Relaxed structures from a DFT study of the etch step CH3F(g) → CH3 (on 1 Zr) + F (on 1 Zr) (CH3F breaking its C-F bond) on bare ZrN(100)

They can include metastable forms and reference structures, such as a clean host or a free molecule. Learned potentials proposed many of the starting structures, and made any amorphous part.

A slab (52 N and 52 Zr atoms), relaxed in r2SCAN+rVV10 with the first 52 atoms held:
104
Lattice="11.6696 0 0 0 11.6696 0 0 0 27.5" pbc="T T F"
N 0 0 6
Zr 2.244 0.449 6
N 4.488 0.898 6
Zr 6.732 1.347 6
N 8.977 1.795 6
Zr 11.221 2.244 6
N 1.795 2.693 6
Zr 4.04 3.142 6
N 6.284 3.591 6
Zr 8.528 4.04 6
N 10.772 4.488 6
Zr 1.347 4.937 6
N 3.591 5.386 6
Zr 5.835 5.835 6
N 8.079 6.284 6
Zr 10.323 6.732 6
N 0.898 7.181 6
Zr 3.142 7.63 6
N 5.386 8.079 6
Zr 7.63 8.528 6
N 9.874 8.977 6
Zr 0.449 9.425 6
N 2.693 9.874 6
Zr 4.937 10.323 6
N 7.181 10.772 6
Zr 9.425 11.221 6
Zr 0 0 8.289
N 2.244 0.449 8.289
Zr 4.488 0.898 8.289
N 6.732 1.347 8.289
Zr 8.977 1.795 8.289
N 11.221 2.244 8.289
Zr 1.795 2.693 8.289
N 4.04 3.142 8.289
Zr 6.284 3.591 8.289
N 8.528 4.04 8.289
Zr 10.772 4.488 8.289
N 1.347 4.937 8.289
Zr 3.591 5.386 8.289
N 5.835 5.835 8.289
Zr 8.079 6.284 8.289
N 10.323 6.732 8.289
Zr 0.898 7.181 8.289
N 3.142 7.63 8.289
Zr 5.386 8.079 8.289
N 7.63 8.528 8.289
Zr 9.874 8.977 8.289
N 0.449 9.425 8.289
Zr 2.693 9.874 8.289
N 4.937 10.323 8.289
Zr 7.181 10.772 8.289
N 9.425 11.221 8.289
N 0 0 10.606
Zr 2.244 0.448 10.58
N 4.488 0.897 10.606
Zr 6.733 1.346 10.581
N 8.977 1.796 10.606
Zr 11.22 2.244 10.58
N 1.795 2.693 10.609
Zr 4.039 3.141 10.58
N 6.283 3.591 10.607
Zr 8.528 4.04 10.58
N 10.772 4.488 10.607
Zr 1.347 4.938 10.58
N 3.591 5.385 10.607
Zr 5.835 5.835 10.58
N 8.078 6.283 10.606
Zr 10.323 6.733 10.581
N 0.897 7.181 10.605
Zr 3.142 7.63 10.581
N 5.387 8.079 10.606
Zr 7.631 8.528 10.58
N 9.874 8.977 10.604
Zr 0.449 9.425 10.582
N 2.693 9.874 10.605
Zr 4.937 10.323 10.58
N 7.181 10.771 10.606
Zr 9.425 11.22 10.58
Zr 4.489 0.897 12.778
Zr 8.976 1.795 12.777
Zr 1.795 2.692 12.778
Zr 6.284 3.59 12.777
Zr 10.771 4.489 12.778
Zr 3.591 5.387 12.778
Zr 8.079 6.285 12.778
Zr 0.898 7.183 12.777
Zr 5.385 8.079 12.778
Zr 9.875 8.976 12.777
Zr 2.692 9.873 12.777
Zr 7.182 10.772 12.777
Zr 0 11.668 12.777
N 2.244 0.45 12.92
N 6.732 1.346 12.923
N 11.221 2.245 12.92
N 4.039 3.142 12.92
N 8.528 4.04 12.92
N 1.347 4.936 12.92
N 5.835 5.835 12.92
N 10.323 6.732 12.923
N 3.142 7.629 12.923
N 7.63 8.528 12.921
N 0.449 9.426 12.923
N 4.938 10.323 12.921
N 9.425 11.221 12.921

A slab (1 C, 1 F, 3 H, 52 N and 52 Zr atoms), relaxed in r2SCAN+rVV10 with the first 52 atoms held:
109
Lattice="11.6696 0 0 0 11.6696 0 0 0 27.5" pbc="T T F"
N 0 0 6
Zr 2.244 0.449 6
N 4.488 0.898 6
Zr 6.732 1.347 6
N 8.977 1.795 6
Zr 11.221 2.244 6
N 1.795 2.693 6
Zr 4.04 3.142 6
N 6.284 3.591 6
Zr 8.528 4.04 6
N 10.772 4.488 6
Zr 1.347 4.937 6
N 3.591 5.386 6
Zr 5.835 5.835 6
N 8.079 6.284 6
Zr 10.323 6.732 6
N 0.898 7.181 6
Zr 3.142 7.63 6
N 5.386 8.079 6
Zr 7.63 8.528 6
N 9.874 8.977 6
Zr 0.449 9.425 6
N 2.693 9.874 6
Zr 4.937 10.323 6
N 7.181 10.772 6
Zr 9.425 11.221 6
Zr 0 0 8.289
N 2.244 0.449 8.289
Zr 4.488 0.898 8.289
N 6.732 1.347 8.289
Zr 8.977 1.795 8.289
N 11.221 2.244 8.289
Zr 1.795 2.693 8.289
N 4.04 3.142 8.289
Zr 6.284 3.591 8.289
N 8.528 4.04 8.289
Zr 10.772 4.488 8.289
N 1.347 4.937 8.289
Zr 3.591 5.386 8.289
N 5.835 5.835 8.289
Zr 8.079 6.284 8.289
N 10.323 6.732 8.289
Zr 0.898 7.181 8.289
N 3.142 7.63 8.289
Zr 5.386 8.079 8.289
N 7.63 8.528 8.289
Zr 9.874 8.977 8.289
N 0.449 9.425 8.289
Zr 2.693 9.874 8.289
N 4.937 10.323 8.289
Zr 7.181 10.772 8.289
N 9.425 11.221 8.289
N 0 -0.001 10.608
Zr 2.245 0.448 10.579
N 4.488 0.897 10.605
Zr 6.734 1.348 10.582
N 8.978 1.793 10.609
Zr 11.22 2.243 10.579
N 1.794 2.692 10.608
Zr 4.039 3.141 10.579
N 6.284 3.592 10.606
Zr 8.529 4.04 10.578
N 10.772 4.492 10.61
Zr 1.348 4.937 10.58
N 3.591 5.386 10.607
Zr 5.834 5.836 10.58
N 8.078 6.283 10.608
Zr 10.321 6.74 10.582
N 0.897 7.181 10.606
Zr 3.141 7.631 10.58
N 5.39 8.08 10.609
Zr 7.639 8.53 10.586
N 9.876 8.976 10.6
Zr 0.441 9.423 10.582
N 2.689 9.874 10.607
Zr 4.938 10.322 10.58
N 7.18 10.772 10.599
Zr 9.427 11.213 10.587
Zr 0.002 0 12.778
Zr 4.488 0.897 12.778
Zr 8.975 1.799 12.78
Zr 1.796 2.693 12.779
Zr 6.283 3.589 12.779
Zr 10.772 4.487 12.779
Zr 3.591 5.387 12.779
Zr 8.079 6.281 12.778
Zr 0.9 7.182 12.776
Zr 5.382 8.079 12.779
Zr 9.877 8.974 12.814
Zr 2.695 9.874 12.778
Zr 7.178 10.775 12.769
N 2.244 0.451 12.919
N 6.731 1.348 12.925
N 11.223 2.245 12.921
N 4.039 3.142 12.92
N 8.528 4.04 12.921
N 1.347 4.935 12.92
N 5.834 5.834 12.92
N 10.325 6.727 12.912
N 3.143 7.629 12.924
N 7.628 8.528 12.926
N 0.454 9.427 12.913
N 4.936 10.324 12.924
N 9.424 11.223 12.927
F 9.841 8.993 15.243
H 7.879 9.247 15.681
H 8.899 10.732 15.68
C 8.837 9.682 15.966
H 9.05 9.535 17.022
